DFT (LDA) predicts that a N atom occupying an O lattice site (N<sub>O</sub>) (2-fold site) in orthorhombic lithium disilicate (Ccc2, No. 37) (1/20 substitution) has a net spin moment of the cell of 1 μB and a largest spin moment on one atom of 0.468 μB.
DFT-PBEsol predicts that a neutral vacancy on the Zn sublattice (V<sub>Zn</sub>) in gahnite (zinc aluminate) (28-site supercell) has a net spin moment of the cell of 2 μB and a largest spin moment on one atom of 0.362 μB.
DFT-PBE gives a neutral H interstitial in LiAgCl2 (Pmn21) (under +0.5% of biaxial strain in the (001) plane, 32-atom cell) a net spin moment of the cell of 1 μB and a largest spin moment on one atom of 0.151 μB.
r²SCAN+rVV10 gives a Mn atom occupying a Sc lattice site (Mn<sub>Sc</sub>) in half-Heusler ScAuSn (F-43m, No. 216) (1/8 substitution) (remark: doubtful: the moment doesn't fit the electron count, so bands are partly filled on this k-mesh) a net spin moment of the cell of 4.222 μB and a largest spin moment on one atom of 4.379 μB.